{"compound": "Ba₃Hf₂VO₉", "space_group": "C2/m, No. 12", "method": "r²SCAN+U shifted to the HSE06 gap", "absorption threshold for vertical transitions at α = 1 μm⁻¹ [eV]": 4.06, "theoretical E_onset − Eg [eV]": 1.36, "absorption threshold for vertical transitions at α = 10 μm⁻¹ [eV]": 4.41, "absorption coefficient at 589 nm from direct transitions [per μm]": 0.00, "photovoltaic efficiency limit of a 0.5 μm film from direct optical transitions [%]": 0.4}
{"compound": "PbMgGe₂Cl₈", "space_group": "P1̄, No. 2", "method": "r²SCAN+rVV10 shifted to the HSE06 gap", "absorption threshold for vertical transitions at α = 1 μm⁻¹ [eV]": 4.47, "theoretical E_onset − Eg [eV]": 0.19, "absorption threshold for vertical transitions at α = 10 μm⁻¹ [eV]": 4.65, "absorption coefficient at 589 nm from direct transitions [per μm]": 0.00, "photovoltaic efficiency limit of a 0.5 μm film from direct optical transitions [%]": 0.0}
{"compound": "Sn2(SO4)3", "space_group": "R-3", "method": "r²SCAN shifted to the HSE06 gap", "absorption threshold for vertical transitions at α = 1 μm⁻¹ [eV]": 4.65, "theoretical E_onset − Eg [eV]": 0.00, "absorption threshold for vertical transitions at α = 10 μm⁻¹ [eV]": 6.07, "absorption coefficient at 589 nm from direct transitions [per μm]": 0.00, "photovoltaic efficiency limit of a 0.5 μm film from direct optical transitions [%]": 0.0}
{"compound": "Mg₃SnCl₈", "space_group": "R3̄m, No. 166", "method": "r²SCAN+rVV10 shifted to the HSE06 gap", "absorption threshold for vertical transitions at α = 1 μm⁻¹ [eV]": 4.47, "theoretical E_onset − Eg [eV]": 0.49, "absorption threshold for vertical transitions at α = 10 μm⁻¹ [eV]": 4.56, "absorption coefficient at 589 nm from direct transitions [per μm]": 0.00, "photovoltaic efficiency limit of a 0.5 μm film from direct optical transitions [%]": 0.0}
{"compound": "NaMgCrF₆", "space_group": "P3̄1c, No. 163", "method": "r²SCAN+U shifted to the HSE06 gap", "absorption threshold for vertical transitions at α = 1 μm⁻¹ [eV]": 6.12, "theoretical E_onset − Eg [eV]": 0.07, "absorption threshold for vertical transitions at α = 10 μm⁻¹ [eV]": 8.46, "absorption coefficient at 589 nm from direct transitions [per μm]": 0.00, "photovoltaic efficiency limit of a 0.5 μm film from direct optical transitions [%]": 0.0}
{"compound": "C₂H₁₂GaN₂O₁₁P₃", "space_group": "Cc, No. 9", "method": "r²SCAN+rVV10 shifted to the HSE06 gap", "absorption threshold for vertical transitions at α = 1 μm⁻¹ [eV]": 7.70, "theoretical E_onset − Eg [eV]": 0.70, "absorption threshold for vertical transitions at α = 10 μm⁻¹ [eV]": 8.76, "absorption coefficient at 589 nm from direct transitions [per μm]": 0.00, "photovoltaic efficiency limit of a 0.5 μm film from direct optical transitions [%]": 0.0}
{"compound": "CsCoF₆", "space_group": "C2/m, No. 12", "method": "r²SCAN+U shifted to the HSE06 gap", "absorption threshold for vertical transitions at α = 1 μm⁻¹ [eV]": 3.23, "theoretical E_onset − Eg [eV]": 0.17, "absorption threshold for vertical transitions at α = 10 μm⁻¹ [eV]": 3.84, "absorption coefficient at 589 nm from direct transitions [per μm]": 0.00, "photovoltaic efficiency limit of a 0.5 μm film from direct optical transitions [%]": 1.7}
{"compound": "BaPa₂O₆", "space_group": "P3̄m1, No. 164", "method": "r²SCAN shifted to the HSE06 gap", "absorption threshold for vertical transitions at α = 1 μm⁻¹ [eV]": 5.03, "theoretical E_onset − Eg [eV]": 0.13, "absorption threshold for vertical transitions at α = 10 μm⁻¹ [eV]": 5.09, "absorption coefficient at 589 nm from direct transitions [per μm]": 0.00, "photovoltaic efficiency limit of a 0.5 μm film from direct optical transitions [%]": 0.0}
{"compound": "PbZr(BO3)2", "space_group": "R-3c", "method": "r²SCAN shifted to the HSE06 gap+SOC", "absorption threshold for vertical transitions at α = 1 μm⁻¹ [eV]": 5.04, "theoretical E_onset − Eg [eV]": 0.18, "absorption threshold for vertical transitions at α = 10 μm⁻¹ [eV]": 5.07, "absorption coefficient at 589 nm from direct transitions [per μm]": 0.00, "photovoltaic efficiency limit of a 0.5 μm film from direct optical transitions [%]": 0.0}
{"compound": "C6H6AgN3O4", "space_group": "P21/c", "method": "r²SCAN+rVV10 shifted to the HSE06 gap", "absorption threshold for vertical transitions at α = 1 μm⁻¹ [eV]": 5.01, "theoretical E_onset − Eg [eV]": 0.13, "absorption threshold for vertical transitions at α = 10 μm⁻¹ [eV]": 5.92, "absorption coefficient at 589 nm from direct transitions [per μm]": 0.00, "photovoltaic efficiency limit of a 0.5 μm film from direct optical transitions [%]": 0.0}
{"compound": "Tl₆ICl₅", "space_group": "C2/m, No. 12", "method": "r²SCAN+rVV10 shifted to the HSE06 gap", "absorption threshold for vertical transitions at α = 1 μm⁻¹ [eV]": 2.90, "theoretical E_onset − Eg [eV]": 0.13, "absorption threshold for vertical transitions at α = 10 μm⁻¹ [eV]": 3.72, "absorption coefficient at 589 nm from direct transitions [per μm]": 0.00, "photovoltaic efficiency limit of a 0.5 μm film from direct optical transitions [%]": 5.9}
{"compound": "Na₂Mg₅(PO₄)₄", "space_group": "P1̄, No. 2", "method": "r²SCAN shifted to the HSE06 gap", "absorption threshold for vertical transitions at α = 1 μm⁻¹ [eV]": 8.05, "theoretical E_onset − Eg [eV]": 1.03, "absorption threshold for vertical transitions at α = 10 μm⁻¹ [eV]": 8.82, "absorption coefficient at 589 nm from direct transitions [per μm]": 0.00, "photovoltaic efficiency limit of a 0.5 μm film from direct optical transitions [%]": 0.0}
{"compound": "C₈H₁₈Cl₃O₅Pr", "space_group": "P1̄, No. 2", "method": "r²SCAN+rVV10 shifted to the HSE06 gap", "remark": "4f levels left out", "absorption threshold for vertical transitions at α = 1 μm⁻¹ [eV]": 6.65, "theoretical E_onset − Eg [eV]": 0.11, "absorption threshold for vertical transitions at α = 10 μm⁻¹ [eV]": 7.04, "absorption coefficient at 589 nm from direct transitions [per μm]": 0.00, "photovoltaic efficiency limit of a 0.5 μm film from direct optical transitions [%]": 0.0}
{"compound": "Ba3S4I2", "space_group": "C2/c", "method": "r²SCAN+rVV10 shifted to the HSE06 gap", "absorption threshold for vertical transitions at α = 1 μm⁻¹ [eV]": 3.47, "theoretical E_onset − Eg [eV]": 0.22, "absorption threshold for vertical transitions at α = 10 μm⁻¹ [eV]": 4.80, "absorption coefficient at 589 nm from direct transitions [per μm]": 0.00, "photovoltaic efficiency limit of a 0.5 μm film from direct optical transitions [%]": 1.5}
{"compound": "KMgCl3", "space_group": "Pnma", "method": "r²SCAN shifted to the HSE06 gap", "absorption threshold for vertical transitions at α = 1 μm⁻¹ [eV]": 6.39, "theoretical E_onset − Eg [eV]": 0.25, "absorption threshold for vertical transitions at α = 10 μm⁻¹ [eV]": 7.25, "absorption coefficient at 589 nm from direct transitions [per μm]": 0.00, "photovoltaic efficiency limit of a 0.5 μm film from direct optical transitions [%]": 0.0}
{"compound": "NbF₅", "space_group": "Pnma, No. 62", "method": "r²SCAN+rVV10 shifted to the HSE06 gap", "absorption threshold for vertical transitions at α = 1 μm⁻¹ [eV]": 7.04, "theoretical E_onset − Eg [eV]": 0.03, "absorption threshold for vertical transitions at α = 10 μm⁻¹ [eV]": 7.88, "absorption coefficient at 589 nm from direct transitions [per μm]": 0.00, "photovoltaic efficiency limit of a 0.5 μm film from direct optical transitions [%]": 0.0}